{"compound": "cubic Ge3As4", "space_group": "I-43d, No. 220", "method": "DFT (PBEsol)", "remark": "doubtful", "E_f [eV atom⁻¹]": 0.18}
{"compound": "FeCoAl2As2", "space_group": "R-3m", "system": "-2% biaxial strain in the (11-20) plane", "method": "DFT (PBE)", "unit cell dimension c [Å]": 20.68, "mass per unit volume [g/cm^3]": 5.986, "average nearest-neighbour interatomic distance [Å]": 2.388, "shortest Co–neighbor distance in the first coordination shell [Å]": 2.368, "largest Co–ligand distance in the first coordination shell [Å]": 2.413, "strain along the (11-20) plane normal [%]": 1.960}
{"compound": "Al2SbAs", "space_group": "R3m", "method": "DFT (PBE)", "C13 [GPa]": 28.69, "C33 [GPa]": 115.0, "C44 [GPa]": 29.36}
{"compound": "In3ScAl2N6", "space_group": "P31m", "method": "PET-OMat-S (machine-learned potential)", "minimum optical phonon frequency ω_min at the Γ point (imaginary modes negative) [cm^-1]": 133.2}